First-principles data

[G0W0@ωB97X-D3(BJ)//ωB97X-D3(BJ)] gaseous Ti(OiPr)2, name: diisopropoxotitanium (remark: not checked against measurements): E_B of occupied level 1 (numbered from the HOMO, degenerate levels grouped) = 6.5 eV, E_B of occupied level 2 (numbered from the HOMO, degenerate levels grouped) = 7.7 eV, E_B of occupied level 3 (numbered from the HOMO, degenerate levels grouped) = 9.9 eV, E_B of occupied level 4 (numbered from the HOMO, degenerate levels grouped) = 10.4 eV, E_B of occupied level 5 (numbered from the HOMO, degenerate levels grouped) = 12.7 eV, E_B of occupied level 6 (numbered from the HOMO, degenerate levels grouped) = 12.8 eV
[G0W0@ωB97X-D3(BJ)//ωB97X-D3(BJ)] gaseous InH3(C2H4), name: (ethylene)trihydridoindium: E_B of occupied level 1 (numbered from the HOMO, degenerate levels grouped) = 10.2 eV
[G0W0@ωB97X-D3(BJ)//ωB97X-D3(BJ)] gaseous SeH(SiH3), name: hydrido(silyl)selenium: E_B of occupied level 1 (numbered from the HOMO, degenerate levels grouped) = 9.4 eV, E_B of occupied level 2 (numbered from the HOMO, degenerate levels grouped) = 11.4 eV, E_B of occupied level 3 (numbered from the HOMO, degenerate levels grouped) = 12.7 eV, E_B of occupied level 4 (numbered from the HOMO, degenerate levels grouped) = 13.1 eV, E_B of occupied level 5 (numbered from the HOMO, degenerate levels grouped) = 14.0 eV, E_B of occupied level 6 (numbered from the HOMO, degenerate levels grouped) = 18.1 eV
[G0W0@ωB97X-D3(BJ)//ωB97X-D3(BJ)] gaseous HfMeCl3, name: trichloro(methyl)hafnium (remark: not checked against measurements): E_B of occupied level 1 (numbered from the HOMO, degenerate levels grouped) = 10.9 eV, E_B of occupied level 2 (numbered from the HOMO, degenerate levels grouped) = 12.0 eV, E_B of occupied level 3 (numbered from the HOMO, degenerate levels grouped) = 12.3 eV, E_B of occupied level 4 (numbered from the HOMO, degenerate levels grouped) = 12.7 eV, E_B of occupied level 5 (numbered from the HOMO, degenerate levels grouped) = 13.3 eV, E_B of occupied level 6 (numbered from the HOMO, degenerate levels grouped) = 14.0 eV
[G0W0@ωB97X-D3(BJ)//ωB97X-D3(BJ)] gaseous TiCl4(PMe3), name: tetrachloro(trimethylphosphine)titanium (remark: not checked against measurements): E_B of occupied level 1 (numbered from the HOMO, degenerate levels grouped) = 9.4 eV, E_B of occupied level 2 (numbered from the HOMO, degenerate levels grouped) = 10.7 eV, E_B of occupied level 3 (numbered from the HOMO, degenerate levels grouped) = 11.3 eV, E_B of occupied level 4 (numbered from the HOMO, degenerate levels grouped) = 12.2 eV, E_B of occupied level 5 (numbered from the HOMO, degenerate levels grouped) = 12.4 eV, E_B of occupied level 6 (numbered from the HOMO, degenerate levels grouped) = 12.8 eV
[G0W0@ωB97X-D3(BJ)//ωB97X-D3(BJ)] gaseous SiMe(NHMe), name: methyl(methylamido)silicon: E_B of occupied level 1 (numbered from the HOMO, degenerate levels grouped) = 8.4 eV, E_B of occupied level 2 (numbered from the HOMO, degenerate levels grouped) = 10.0 eV, E_B of occupied level 3 (numbered from the HOMO, degenerate levels grouped) = 11.9 eV, E_B of occupied level 4 (numbered from the HOMO, degenerate levels grouped) = 13.8 eV, E_B of occupied level 5 (numbered from the HOMO, degenerate levels grouped) = 14.0 eV, E_B of occupied level 6 (numbered from the HOMO, degenerate levels grouped) = 14.3 eV
[G0W0@ωB97X-D3(BJ)//ωB97X-D3(BJ)] gaseous ZrH4, name: zirconium tetrahydride (remark: not checked against measurements): E_B of occupied level 1 (numbered from the HOMO, degenerate levels grouped) = 11.1 eV, E_B of occupied level 2 (numbered from the HOMO, degenerate levels grouped) = 11.8 eV, E_B of occupied level 3 (numbered from the HOMO, degenerate levels grouped) = 38.0 eV
[G0W0@ωB97X-D3(BJ)//ωB97X-D3(BJ)] gaseous GaH(NMe2)2, name: bis(dimethylamido)hydridogallium: E_B of occupied level 1 (numbered from the HOMO, degenerate levels grouped) = 8.0 eV
[G0W0@ωB97X-D3(BJ)//ωB97X-D3(BJ)] gaseous Me2S2, name: dimethyl disulfide: E_B of occupied level 1 (numbered from the HOMO, degenerate levels grouped) = 9.0 eV, E_B of occupied level 2 (numbered from the HOMO, degenerate levels grouped) = 9.2 eV, E_B of occupied level 3 (numbered from the HOMO, degenerate levels grouped) = 11.5 eV, E_B of occupied level 4 (numbered from the HOMO, degenerate levels grouped) = 12.6 eV, E_B of occupied level 5 (numbered from the HOMO, degenerate levels grouped) = 13.7 eV, E_B of occupied level 6 (numbered from the HOMO, degenerate levels grouped) = 14.8 eV
[G0W0@ωB97X-D3(BJ)//ωB97X-D3(BJ)] gaseous ZnMe, name: methylzinc (remark: not checked against measurements): E_B of occupied level 1 (numbered from the HOMO, degenerate levels grouped) = 7.3 eV, E_B of occupied level 2 (numbered from the HOMO, degenerate levels grouped) = 10.2 eV, E_B of occupied level 3 (numbered from the HOMO, degenerate levels grouped) = 11.2 eV, E_B of occupied level 4 (numbered from the HOMO, degenerate levels grouped) = 13.8 eV, E_B of occupied level 5 (numbered from the HOMO, degenerate levels grouped) = 16.7 eV, E_B of occupied level 6 (numbered from the HOMO, degenerate levels grouped) = 16.8 eV
[G0W0@ωB97X-D3(BJ)//ωB97X-D3(BJ)] gaseous RhH(CO)3, name: tricarbonylhydridorhodium (remark: not checked against measurements): E_B of occupied level 1 (numbered from the HOMO, degenerate levels grouped) = 8.4 eV, E_B of occupied level 2 (numbered from the HOMO, degenerate levels grouped) = 9.3 eV, E_B of occupied level 3 (numbered from the HOMO, degenerate levels grouped) = 9.6 eV, E_B of occupied level 4 (numbered from the HOMO, degenerate levels grouped) = 10.4 eV, E_B of occupied level 5 (numbered from the HOMO, degenerate levels grouped) = 11.0 eV, E_B of occupied level 6 (numbered from the HOMO, degenerate levels grouped) = 14.8 eV
[G0W0@ωB97X-D3(BJ)//ωB97X-D3(BJ)] gaseous PtMe3, name: trimethylplatinum (remark: not checked against measurements): E_B of occupied level 1 (numbered from the HOMO, degenerate levels grouped) = 7.5 eV, E_B of occupied level 2 (numbered from the HOMO, degenerate levels grouped) = 8.9 eV, E_B of occupied level 3 (numbered from the HOMO, degenerate levels grouped) = 9.2 eV, E_B of occupied level 4 (numbered from the HOMO, degenerate levels grouped) = 9.3 eV, E_B of occupied level 5 (numbered from the HOMO, degenerate levels grouped) = 9.6 eV, E_B of occupied level 6 (numbered from the HOMO, degenerate levels grouped) = 10.2 eV
[G0W0@ωB97X-D3(BJ)//ωB97X-D3(BJ)] gaseous WCl5(OtBu), name: (tert-butoxo)pentachlorotungsten (remark: not checked against measurements): E_B of occupied level 1 (numbered from the HOMO, degenerate levels grouped) = 10.6 eV, E_B of occupied level 2 (numbered from the HOMO, degenerate levels grouped) = 11.3 eV, E_B of occupied level 3 (numbered from the HOMO, degenerate levels grouped) = 11.5 eV, E_B of occupied level 4 (numbered from the HOMO, degenerate levels grouped) = 11.5 eV, E_B of occupied level 5 (numbered from the HOMO, degenerate levels grouped) = 11.6 eV, E_B of occupied level 6 (numbered from the HOMO, degenerate levels grouped) = 12.9 eV
[G0W0@ωB97X-D3(BJ)//ωB97X-D3(BJ)] gaseous TaCl4(dmae), name: tetrachloro(2-dimethylaminoethoxo)tantalum (remark: not checked against measurements): E_B of occupied level 1 (numbered from the HOMO, degenerate levels grouped) = 10.4 eV, E_B of occupied level 2 (numbered from the HOMO, degenerate levels grouped) = 10.7 eV, E_B of occupied level 3 (numbered from the HOMO, degenerate levels grouped) = 11.0 eV, E_B of occupied level 4 (numbered from the HOMO, degenerate levels grouped) = 11.0 eV, E_B of occupied level 5 (numbered from the HOMO, degenerate levels grouped) = 11.1 eV, E_B of occupied level 6 (numbered from the HOMO, degenerate levels grouped) = 11.4 eV
[G0W0@ωB97X-D3(BJ)//ωB97X-D3(BJ)] gaseous GaMe(NMe2), name: (dimethylamido)(methyl)gallium (remark: not checked against measurements): E_B of occupied level 1 (numbered from the HOMO, degenerate levels grouped) = 7.4 eV, E_B of occupied level 2 (numbered from the HOMO, degenerate levels grouped) = 8.3 eV, E_B of occupied level 3 (numbered from the HOMO, degenerate levels grouped) = 10.4 eV, E_B of occupied level 4 (numbered from the HOMO, degenerate levels grouped) = 10.9 eV, E_B of occupied level 5 (numbered from the HOMO, degenerate levels grouped) = 12.8 eV, E_B of occupied level 6 (numbered from the HOMO, degenerate levels grouped) = 12.9 eV
[G0W0@ωB97X-D3(BJ)//ωB97X-D3(BJ)] gaseous Hf(CF3)(NMe2)3, name: tris(dimethylamido)(trifluoromethyl)hafnium (remark: not checked against measurements): E_B of occupied level 1 (numbered from the HOMO, degenerate levels grouped) = 8.7 eV, E_B of occupied level 2 (numbered from the HOMO, degenerate levels grouped) = 8.8 eV, E_B of occupied level 3 (numbered from the HOMO, degenerate levels grouped) = 10.1 eV, E_B of occupied level 4 (numbered from the HOMO, degenerate levels grouped) = 11.5 eV, E_B of occupied level 5 (numbered from the HOMO, degenerate levels grouped) = 13.2 eV, E_B of occupied level 6 (numbered from the HOMO, degenerate levels grouped) = 13.4 eV
[G0W0@ωB97X-D3(BJ)//ωB97X-D3(BJ)] gaseous SnCl2(NMe2)2, name: dichlorobis(dimethylamido)tin: E_B of occupied level 1 (numbered from the HOMO, degenerate levels grouped) = 8.9 eV
[G0W0@ωB97X-D3(BJ)//ωB97X-D3(BJ)] gaseous Ta(NEt2)3, name: tris(diethylamido)tantalum (remark: not checked against measurements): E_B of occupied level 1 (numbered from the HOMO, degenerate levels grouped) = 4.8 eV, E_B of occupied level 2 (numbered from the HOMO, degenerate levels grouped) = 7.9 eV, E_B of occupied level 3 (numbered from the HOMO, degenerate levels grouped) = 8.5 eV, E_B of occupied level 4 (numbered from the HOMO, degenerate levels grouped) = 10.9 eV, E_B of occupied level 5 (numbered from the HOMO, degenerate levels grouped) = 11.0 eV, E_B of occupied level 6 (numbered from the HOMO, degenerate levels grouped) = 11.1 eV
[G0W0@ωB97X-D3(BJ)//ωB97X-D3(BJ)] gaseous TiCl2(NEt2), name: dichloro(diethylamido)titanium (remark: not checked against measurements): E_B of occupied level 1 (numbered from the HOMO, degenerate levels grouped) = 8.2 eV, E_B of occupied level 2 (numbered from the HOMO, degenerate levels grouped) = 9.4 eV, E_B of occupied level 3 (numbered from the HOMO, degenerate levels grouped) = 11.2 eV, E_B of occupied level 4 (numbered from the HOMO, degenerate levels grouped) = 11.4 eV, E_B of occupied level 5 (numbered from the HOMO, degenerate levels grouped) = 11.7 eV, E_B of occupied level 6 (numbered from the HOMO, degenerate levels grouped) = 12.2 eV
[G0W0@ωB97X-D3(BJ)//ωB97X-D3(BJ)] gaseous AlCl(AsH3), name: (arsine)chloroaluminium: E_B of occupied level 1 (numbered from the HOMO, degenerate levels grouped) = 8.6 eV
[G0W0@ωB97X-D3(BJ)//ωB97X-D3(BJ)] gaseous AlMe2(SH), name: dimethyl(sulfanyl)aluminium: E_B of occupied level 1 (numbered from the HOMO, degenerate levels grouped) = 9.9 eV
[G0W0@ωB97X-D3(BJ)//ωB97X-D3(BJ)] gaseous Zn(iPr), name: isopropylzinc (remark: not checked against measurements): E_B of occupied level 1 (numbered from the HOMO, degenerate levels grouped) = 6.9 eV, E_B of occupied level 2 (numbered from the HOMO, degenerate levels grouped) = 9.1 eV, E_B of occupied level 3 (numbered from the HOMO, degenerate levels grouped) = 10.1 eV, E_B of occupied level 4 (numbered from the HOMO, degenerate levels grouped) = 12.2 eV, E_B of occupied level 5 (numbered from the HOMO, degenerate levels grouped) = 13.7 eV, E_B of occupied level 6 (numbered from the HOMO, degenerate levels grouped) = 14.0 eV
[G0W0@ωB97X-D3(BJ)//ωB97X-D3(BJ)] gaseous GeMe3(OSiMe3), name: trimethyl(trimethylsiloxy)germane: E_B of occupied level 1 (numbered from the HOMO, degenerate levels grouped) = 9.9 eV, E_B of occupied level 2 (numbered from the HOMO, degenerate levels grouped) = 10.1 eV, E_B of occupied level 3 (numbered from the HOMO, degenerate levels grouped) = 10.7 eV, E_B of occupied level 4 (numbered from the HOMO, degenerate levels grouped) = 12.2 eV, E_B of occupied level 5 (numbered from the HOMO, degenerate levels grouped) = 12.5 eV, E_B of occupied level 6 (numbered from the HOMO, degenerate levels grouped) = 13.5 eV
[G0W0@ωB97X-D3(BJ)//ωB97X-D3(BJ)] gaseous Co(C2Me2)(CO)2(NO), name: (2-butyne)dicarbonyl(nitrosyl)cobalt (remark: not checked against measurements; spin-contaminated): E_B of occupied level 1 (numbered from the HOMO, degenerate levels grouped) = 7.6 eV, E_B of occupied level 2 (numbered from the HOMO, degenerate levels grouped) = 7.6 eV, E_B of occupied level 3 (numbered from the HOMO, degenerate levels grouped) = 7.9 eV, E_B of occupied level 4 (numbered from the HOMO, degenerate levels grouped) = 8.3 eV, E_B of occupied level 5 (numbered from the HOMO, degenerate levels grouped) = 8.4 eV, E_B of occupied level 6 (numbered from the HOMO, degenerate levels grouped) = 8.6 eV